{"formula": "InGaZnO4", "sg": "P2/m", "case": "Sn on In's site next to W on In's site, with its cations ordered, on the In site with 6 O neighbours at a mean 2.19 Å and the In site with 6 O neighbours at a mean 2.19 Å, net spin 1 μB at charge +3 and 2 μB at charge +2, in a metastable form at charge +3", "xc": "DD-r2SCAN", "remark": "the pair isn't bound at some charges", "configuration-coordinate difference ΔQ between the q = +3 and q = +2 equilibrium geometries [amu^½ Å]": 2.36, "largest shift in atomic position between the relaxed +3 and +2 charge states [Å]": 0.16}
{"formula": "cubic Y2O3", "case": "Ge_Y, at the Y site with 6 O neighbors (average distance 2.28 Å), spin moment 1 μB in the -2 charge state and 0 μB in the -3 charge state", "xc": "DD-r2SCAN", "configuration-coordinate difference ΔQ between the q = -2 and q = -3 equilibrium geometries [amu^½ Å]": 2.15, "largest shift in atomic position between the relaxed -2 and -3 charge states [Å]": 0.12}
{"formula": "β-Si3N4", "case": "Si_N–H_i pair, at the N site with 3 Si neighbors (average distance 1.74 Å), spin moment 0 μB in the 0 charge state and 1 μB in the -1 charge state", "xc": "hybrid DFT (HSE06)", "remark": "one charge is never the lowest (negative U)", "configuration-coordinate difference ΔQ between the q = 0 and q = -1 equilibrium geometries [amu^½ Å]": 3.59, "largest shift in atomic position between the relaxed 0 and -1 charge states [Å]": 1.18}
{"formula": "α-quartz SiO2", "sg": "P3221", "case": "F on O's site next to interstitial H, net spin 1 μB at charge -1 and 0 μB at charge -2", "xc": "hybrid DFT (HSE06)", "remark": "it has rearranged away from the named sites; one charge is never the lowest (negative U); the pair isn't bound at some charges", "configuration-coordinate difference ΔQ between the q = -1 and q = -2 equilibrium geometries [amu^½ Å]": 3.89, "largest shift in atomic position between the relaxed -1 and -2 charge states [Å]": 0.68}